First-principles data

r2SCAN predicts that a neutral Al vacancy (site 1 of 2) in In3Ga3Al2P8 (space group Pmm2) (64-atom cell, from the pure elements) has a formation energy of 5.47 eV.
HSE06 gives a neutral H interstitial (Hᵢ) in SrCuTeO₆ (space group P312) (27-atom cell, from the pure elements) (remark: doubtful: it includes the strain energy of another functional's geometry) a formation energy of -3.36 eV.
PBEsol predicts that the neutral Cu vacancy (VCu) in TiCu₂Ge (space group P4/mmm) (32-atom cell, from the pure elements) has a formation energy of 1.12 eV.
r2SCAN predicts that the neutral Ba vacancy (VBa) in Ba₂MgUO₆ (space group Fm3̄m) (40-atom cell, from the pure elements) (remark: doubtful: it includes the strain energy of another functional's geometry) has a formation energy of 9.31 eV.
r2SCAN+SOC gives a neutral Sc vacancy in Sc2HfS4 (space group Cmmm) (28-atom cell, from the pure elements) (remark: doubtful: it includes the strain energy of another functional's geometry) a formation energy of 2.23 eV.
vdW-DF-cx predicts that a neutral Cu interstitial (Cuᵢ) in Y₃RuO₆ (space group R3̄) (40-atom cell, from the pure elements) (remark: doubtful: it includes the strain energy of another functional's geometry) has a formation energy of 2.53 eV.
HSE06+D3(BJ) gives the neutral Te vacancy (VTe) (next to 2 Hf and 1 Ta) in Hf₂TaSe₃Te₃ (space group Cm) (27-atom cell, from the pure elements) (remark: doubtful: it includes the strain energy of another functional's geometry) a formation energy of 3.25 eV.
HSE06 predicts that the neutral Te vacancy (VTe) (site 1 of 2) in La₄IrPdTe₂ (space group P2/m) (32-atom cell, from the pure elements) (remark: doubtful: it includes the strain energy of another functional's geometry) has a formation energy of 3.58 eV.
r2SCAN predicts that a neutral native Au interstitial (Auᵢ) in KAuCdSe₂ (space group P1̄) (30-atom cell, from the pure elements) has a formation energy of 1.83 eV.
PBEsol gives the neutral Sc vacancy (VSc) (site 1 of 2) in Sc₄InN₅ (space group R3̄m) (30-atom cell, from the pure elements) (remark: doubtful) a formation energy of 9.74 eV.
r2SCAN predicts that a neutral C interstitial (Cᵢ) in Re₄Al₁₁ (space group P1̄) (30-atom cell, Re-rich) has a formation energy of 1.53 eV.
r2SCAN+SOC gives the neutral Zr vacancy (VZr) in a sheet of Zr₂TaSe₆ (36-atom cell, from the pure elements) (remark: doubtful: it includes the strain energy of another functional's geometry) a formation energy of 4.21 eV.
HSE06 gives neutral antisite Cu on the Ni sublattice (CuNi) (next to 3 Al, 3 Cu and 6 Ni) in Ni₂CuAl₄ (space group R3m) (28-atom cell, from the pure elements) (remark: doubtful: it includes the strain energy of another functional's geometry) a formation energy of 0.13 eV.
r2SCAN+rVV10 gives the neutral As vacancy (VAs) in AgNi₂AsO₆ (space group R3) (40-atom cell, from the pure elements) a formation energy of 7.51 eV.
GAM predicts that a neutral S interstitial in Cd5HgS3Se3 (space group Cm) (36-atom cell, from the pure elements) (remark: doubtful: it includes the strain energy of another functional's geometry) has a formation energy of 1.76 eV.
r2SCAN+SOC gives neutral antisite Zr on the Al sublattice (ZrAl) in Zr₂TiAl₃ (space group P6₃/mmc) (36-atom cell, from the pure elements) (remark: doubtful: it includes the strain energy of another functional's geometry) a formation energy of 1.48 eV.
r2SCAN gives a neutral Al vacancy (next to 6 Al, 1 Ir and 6 Pd) in IrPd3Al4 (space group R3) (32-atom cell, from the pure elements) a formation energy of 2.71 eV.
r2SCAN gives the neutral Al vacancy (VAl) (next to 2 As and 2 Sb) in InAl₃As₃Sb (space group Amm2) (32-atom cell, from the pure elements) a formation energy of 3.37 eV.
r2SCAN-L predicts that a neutral C interstitial (Cᵢ) in InAuCuBi (space group P3m1) (36-atom cell, from the pure elements) (remark: doubtful: it includes the strain energy of another functional's geometry) has a formation energy of 3.80 eV.
HSE06 predicts that neutral antisite Al on the B sublattice (AlB) in ScAl₂B₆ (space group P6/mmm) (54-atom cell, from the pure elements) (remark: doubtful: it includes the strain energy of another functional's geometry) has a formation energy of 4.13 eV.
LDA predicts that a neutral Au vacancy (14-fold site) in Mg2Au4CuSn (space group R-3m) (32-atom cell, from the pure elements) (remark: doubtful: it includes the strain energy of another functional's geometry) has a formation energy of 0.40 eV.
PET-OMAD-S (machine-learned potential) gives the neutral Y vacancy (VY) in SrYGa (space group P4/nmm) (24-atom cell, from the pure elements) a formation energy of 2.14 eV.
SevenNet-0 (machine-learned potential) predicts that the neutral Rh vacancy (VRh) in Ta₅NbRh₂ (space group P4̄m2) (32-atom cell, from the pure elements) has a formation energy of 3.69 eV.
HSE06 gives the neutral O vacancy (VO) (site 3 of 3) in ZrTi₂O₆ (space group C2) (36-atom cell, from the pure elements) (remark: doubtful: it includes the strain energy of another functional's geometry) a formation energy of 6.11 eV.
HSE06 gives the neutral Y vacancy (VY) in YAu₂Al₂ (space group I4/mmm) (25-atom cell, from the pure elements) (remark: doubtful: it includes the strain energy of another functional's geometry) a formation energy of 4.09 eV.
BLYP gives neutral antisite As on the P sublattice (AsP) (site 1 of 2) in In₂PAs (space group Cm) (32-atom cell, from the pure elements) (remark: doubtful: it includes the strain energy of another functional's geometry) a formation energy of 0.17 eV.
PET-OMat-S (machine-learned potential) gives a neutral native Ni interstitial (Niᵢ) in Pd₄NiAlP (space group P4/mmm) (28-atom cell, from the pure elements) a formation energy of 1.31 eV.
OFR2 predicts that a neutral Se-on-Te antisite (site 1 of 2) in Sc6Si2Te3Se (space group P-1) (36-atom cell, from the pure elements) (remark: doubtful: it includes the strain energy of another functional's geometry) has a formation energy of -0.75 eV.
LDA predicts that the neutral Ti vacancy (VTi) in Ti₂WMoTe₈ (space group P6̄m2) (48-atom cell, from the pure elements) (remark: doubtful: it includes the strain energy of another functional's geometry) has a formation energy of 2.88 eV.
mBEEF gives the neutral O vacancy (VO) (next to 2 Ta) in K₃Ta₂PbO₉ (space group P3̄m1) (30-atom cell, from the pure elements) (remark: doubtful: it includes the strain energy of another functional's geometry) a formation energy of -0.01 eV.
PBEsol gives a neutral Y vacancy in Y2IrRh3Ge4 (space group P-4m2) (30-atom cell, from the pure elements) a formation energy of 4.02 eV.
HSE06 predicts that the neutral Y vacancy (VY) in La₅Y₃S₈ (space group R3̄m) (32-atom cell, from the pure elements) (remark: doubtful: it includes the strain energy of another functional's geometry) has a formation energy of 1.94 eV.